Calculated properties

DFT-r2SCAN predicts that Ni-for-Mo substitution at the CSL interface of tetragonal MoSi2(110) and TiN(111) (Ti-terminated) (solute at the most open of the Mo sites, 0.71 nm² of interface per solute, matching 4:9 surface unit cells, rotated 0.1°, TiN at 0.9% and 0.6% strain) (remark: not checked against measurements; an idealized interface, with no sites tried inside the TiN) has a segregation energy relative to a substitutional site in bulk MoSi2 (negative = favorable segregation) of -2.30 eV.
DFT-r2SCAN predicts that Cl-for-Mo substitution at the (103)[010] symmetric tilt grain boundary in MoSi2 with the C11b structure (one solute per 0.99 nm² of boundary area) (remark: not checked against measurements) has a minimum segregation energy over all sites, relative to a substitutional site in bulk MoSi2 (negative if bound) of -0.90 eV.
DFT-r2SCAN predicts that S on the Si site at the coincidence interface between tetragonal MoSi2(110) and Ta-terminated TaN(0001) in the WC structure (solute at the most compressed of the Si sites, 0.71 nm² of interface per solute, matching 4:9 surface unit cells, rotated 0.1°, TaN at 2.8% and 2.5% strain) (remark: not checked against measurements; an idealized interface, with no sites tried inside the TaN) has a segregation energy relative to a substitutional site in bulk MoSi2 (negative = favorable segregation) of -0.04 eV.
r²SCAN+rVV10 gives Cl substituting for Si at the coincidence interface of tetragonal MoSi2(110) with bilayer graphene (solute substituted into the most highly compressed Si site, one per 0.71 nm², 4:13 surface cells matched, rotation angle 13.9°, graphene strains 2.1% and 1.8%) (remark: not checked against measurements; an idealized interface, with no sites tried inside the graphene) a segregation energy relative to a substitutional site in bulk MoSi2 (negative = favorable segregation) of -0.41 eV.
DFT-PBEsol predicts that As_Si at the coincidence interface of tetragonal MoSi2(110) with elemental Ru(0001) (1.24 nm² of interface per solute atom, supercell with 7:19 surface cells, rotation angle 4.2°, in-plane strains in Ru of 1.6% and 1.3%) (remark: not checked against measurements; an idealized interface, with no sites tried inside the Ru) has a minimum segregation energy over all sites, relative to a substitutional site in bulk MoSi2 (negative if bound) of -0.39 eV.
DFT-r2SCAN gives B substituting for Si at the coincidence interface of tetragonal MoSi2(110) with N-terminated wurtzite AlN(000-1) (substituting on the most open Si site, one solute atom per 0.71 nm², matched at 4:9 surface cells, rotated by 0.1°, AlN strained by -2.8% and -3.1%) (remark: not checked against measurements; an idealized interface, with no sites tried inside the AlN) a segregation energy relative to a substitutional site in bulk MoSi2 (negative = favorable segregation) of -0.70 eV.
DFT-r2SCAN gives S substituting for Si at the coincidence interface of tetragonal MoSi2(110) with Si-terminated 3C-SiC(111) (solute at the most open of the Si sites, 0.71 nm² of interface per solute, matching 4:9 surface unit cells, rotated 0.1°, SiC at -2% and -2.3% strain) (remark: not checked against measurements; an idealized interface, with no sites tried inside the SiC) a segregation energy relative to a substitutional site in bulk MoSi2 (negative = favorable segregation) of -1.19 eV.